[r2SCAN meta-GGA] NbV2Mo in P4/mmm, tetragonal: mean Bader charge (Nb) = -0.09 e, mean Bader charge (V) = 0.41 e, mean Bader charge (Mo) = -0.74 e
[r2SCAN meta-GGA] La2ZnTi3O10 in I-4m2: mean Bader charge (La) = 2.17 e, mean Bader charge (Zn) = 1.38 e, mean Bader charge (Ti) = 2.33 e, mean Bader charge (O) = -1.27 e
[r2SCAN meta-GGA] YCoGe in Pnma, orthorhombic: mean Bader charge (Y) = 1.61 e, mean Bader charge (Co) = -0.51 e, mean Bader charge (Ge) = -1.10 e
[r2SCAN+U] Sr3Ti2MoO9 in C2/m, monoclinic: mean Bader charge (Sr) = 1.64 e, mean Bader charge (Ti) = 2.37 e, mean Bader charge (Mo) = 2.37 e, mean Bader charge (O) = -1.34 e
[r2SCAN+rVV10] Rb2SnI2Cl2 in I4/mmm, tetragonal: mean Bader charge (Rb) = 0.86 e, mean Bader charge (Sn) = 1.20 e, mean Bader charge (I) = -0.71 e, mean Bader charge (Cl) = -0.76 e
[r2SCAN meta-GGA] BaSrBiSbO6 in R3: mean Bader charge (Ba) = 1.58 e, mean Bader charge (Sr) = 1.64 e, mean Bader charge (Bi) = 1.98 e, mean Bader charge (Sb) = 3.00 e, mean Bader charge (O) = -1.37 e
[r2SCAN+rVV10] Rb2MnHf2Se6 in C2/m, monoclinic: mean Bader charge (Rb) = 0.81 e, mean Bader charge (Mn) = 1.20 e, mean Bader charge (Hf) = 2.13 e, mean Bader charge (Se) = -1.18 e
[r2SCAN meta-GGA] Na3GeS3 in P21/c: mean Bader charge (Na) = 0.86 e, mean Bader charge (Ge) = 1.05 e, mean Bader charge (S) = -1.22 e
[r2SCAN+rVV10] Cs3Sr2CaBr9 in P-3m1: mean Bader charge (Cs) = 0.89 e, mean Bader charge (Sr) = 1.57 e, mean Bader charge (Ca) = 1.55 e, mean Bader charge (Br) = -0.82 e
[r2SCAN+rVV10] Bi2S3 in R-3c: mean Bader charge (Bi) = 1.42 e, mean Bader charge (S) = -0.95 e
[r2SCAN+rVV10] C22H24N2O18 in P-1, triclinic: mean Bader charge (C) = 0.65 e, mean Bader charge (H) = 0.43 e, mean Bader charge (O) = -1.25 e, mean Bader charge (N) = -1.18 e
[r2SCAN+rVV10] C14H10AgN5O3S2 in P2/c, monoclinic: mean Bader charge (Ag) = 0.65 e, mean Bader charge (C) = 0.27 e, mean Bader charge (O) = -0.58 e, mean Bader charge (N) = -0.89 e, mean Bader charge (H) = 0.13 e, mean Bader charge (S) = 0.24 e
[r2SCAN meta-GGA] Ta2RhAu in I4/mmm, tetragonal: mean Bader charge (Ta) = 1.02 e, mean Bader charge (Rh) = -0.84 e, mean Bader charge (Au) = -1.20 e
[r2SCAN meta-GGA] GdMoB4 in Pbam: mean Bader charge (Gd) = 1.63 e, mean Bader charge (Mo) = 0.76 e, mean Bader charge (B) = -0.60 e
[r2SCAN meta-GGA] MgHf3Pt2 in Pmc2_1, orthorhombic: mean Bader charge (Mg) = 1.54 e, mean Bader charge (Hf) = 1.51 e, mean Bader charge (Pt) = -3.04 e
[r2SCAN meta-GGA] ScCrP in P-62m, hexagonal: mean Bader charge (Sc) = 1.51 e, mean Bader charge (Cr) = 0.37 e, mean Bader charge (P) = -1.88 e